Calculated properties

[optB88-vdW//rev-vdW-DF2] reaction Rh(acac)(CO)2* + H* → Rh(CO)2* + Hacac* on Rh(211) precovered with 11.2 H per nm², 1.78 nm² cell, Hacac: acetylacetone (enol), acac: acetylacetonate (remark: the same calculation in rev-vdW-DF2 missed its lab check on clean surfaces' barriers; the barrier may be too low, as DFT didn't follow the whole path; DFT didn't follow the whole path): Ea relative to separately adsorbed reactants = 0.41 eV
[r2SCAN+rVV10//rev-vdW-DF2] reaction Ir(MeCp)(chd)* + O* → Ir(cyclo[C(CH2)CHCHCHCH])(chd)* + OH* on Ir(211) precovered with 7.7 O per nm², 1.82 nm² cell, chd: 1,3-cyclohexadiene (remark: the same calculation in rev-vdW-DF2 missed its lab check on clean surfaces' barriers; an adsorbate's ring lies on the surface, and has nearly left its metal; an adsorbed state may be short-lived; the barrier may be too low, as DFT didn't follow the whole path): Ea relative to separately adsorbed reactants = 0.74 eV
[rev-vdW-DF2] Al(CH3CH(CH2)CH3)2 + RuF5 → Al(CH3CH(CH2)CH3)2F + RuF4 (all species adsorbed, RuAl(110), Al/Ru termination) (remark: this method missed its lab check; a lower minimum lies just before the saddle): Ea relative to separately adsorbed reactants = 0.29 eV
[optB88-vdW//rev-vdW-DF2] the reaction Ru(C2H5)Cp(CO)2* + O* → Ru(C2H4)Cp(CO)2* + OH* on Ru(0001) precovered with 7.5 O per nm², 1.59 nm² cell (remark: the same calculation in rev-vdW-DF2 missed its lab check on clean surfaces' barriers; an adsorbed state may be short-lived): Ea relative to separately adsorbed reactants = 1.92 eV